First-principles data

compound, case, method, remark, out-of-plane polar offset Δz(cation–anion) at cation plane 1 [angstrom], out-of-plane polar offset Δz(cation–anion) at cation plane 2 [angstrom], out-of-plane polar offset Δz(cation–anion) at cation plane 3 [angstrom], out-of-plane polar offset Δz(cation–anion) at cation plane 4 [angstrom], out-of-plane polar offset Δz(cation–anion) at cation plane 5 [angstrom], out-of-plane polar offset Δz(cation–anion) at cation plane 6 [angstrom]
metal-ferroelectric-metal stack of (001)-oriented P4mm PbTiO3 and Pt(001) electrodes at zero bias, "17 cation planes thick, ending in TiO2, fcc Pt strained to fit the film, abrupt single-domain model, with Sn in place of all the outermost cations at its top interface, polarized toward the top interface, planes counted from the interface that the polarization points away from", r2SCAN+rVV10, not checked against measurements, 0.34, 0.56, 0.40, 0.57, 0.39, 0.58
a shorted capacitor of polar (Pca21) Hf0.5Zr0.5O2 (111) between Ru(0001) electrodes, "6 cation planes thick, ordered alloy, hcp Ru strained to fit the film, abrupt single-domain model, polarization counted from cubic fluorite, with 1/2 F added for each outermost cation at its top interface, polarized toward the top interface, planes counted from the interface that the polarization points away from", r2SCAN+rVV10, not checked against measurements, 0.17, 0.20, 0.19, 0.19, 0.19, 0.09
short-circuited metal-insulator-metal stack of hexagonal wurtzite AlN(0001) with SrO-terminated SrVO3(001) on both sides, "8 cation planes thick, cubic perovskite SrVO3 strained to fit the film, single domain, planes counted from the interface that the polarization points away from", r2SCAN+rVV10, not checked against measurements; an electrode reconstructed; an interface reacted, 0.83, 0.50, 0.50, 0.50, 0.50, 0.50
"w-Al0.67Sc0.33N(0001) capacitor (Al(111) electrodes, shorted, V = 0)", "t = 6 cation layers, ordered zigzag chains of minority cations, fcc Al strained to film, monodomain, abrupt interfaces, layers numbered along +P", r2SCAN+rVV10, not checked against measurements; an electrode reconstructed, 0.49, 0.52, 0.52, 0.51, 0.50, 0.55
"NbN/Zn0.67Mg0.33O/NbN stack in short circuit ((0001)-oriented wurtzite film, N-terminated (111) electrodes)", "8 cation monolayers, alloy ordered with zigzag chains of the minor cation, misfit taken up by straining the rocksalt NbN, atomically abrupt interfaces, no domain walls, numbering starts at the interface with negative polarization charge", r2SCAN+rVV10, not checked against measurements; an electrode reconstructed, 0.56, 0.61, 0.61, 0.61, 0.61, 0.61
a shorted capacitor of wurtzite AlN (0001) between IrAl(110) electrodes, "8 cation planes thick, CsCl-type IrAl strained to fit the film, abrupt single-domain model, polarized from bottom to top, with one N moved from the film's outermost layer into the electrode at the top interface, one per 83 Å², neutral cell, planes counted from the interface that the polarization points away from", r2SCAN+rVV10, not checked against measurements; the electrode is strained by up to 5.8%, 0.57, 0.58, 0.58, 0.58, 0.58, 0.58
"w-GaN(0001) capacitor (W(110) electrodes, shorted, V = 0)", "8 cation planes thick, bcc W strained to fit the film, single domain, planes counted from the interface that the polarization points away from", r2SCAN+rVV10, not checked against measurements; an interface reacted, 1.01, 0.64, 0.65, 0.65, 0.65, 0.65